Simulation summary

When the band of the W-F stretch of F bonded to Mo and W (2 modes per cell) at the reacting site after the step WF6 → WF5* + F* on clean Mo(110) (1.1 nm² supercell) is calculated with DFT-PBEsol (remark: not checked against measurements; the product may have lower forms), the IR intensity per cell with the field normal to the surface is 3.7 km/mol. When AlCo (Pm3̄m) (pure shear stress on the (123) plane in the [111̄] direction) is calculated with DFT-r2SCAN (remark: run without spin, though a magnetic state lies lower at the highest stress), the d(Co–Co) (most elongated Co–Co bond, shear strain γ = 0%) is 2.820 Å, the d(Co–Co) (most elongated Co–Co bond, shear strain γ = 1.4%) is 2.834 Å, the d(Co–Co) (most elongated Co–Co bond, shear strain γ = 3.5%) is 2.858 Å, the d(Co–Co) (most elongated Co–Co bond, shear strain γ = 7%) is 2.906 Å, the d(Co–Co) (most elongated Co–Co bond, shear strain γ = 10.5%) is 2.961 Å and the d(Co–Co) (most elongated Co–Co bond, shear strain γ = 14%) is 3.020 Å.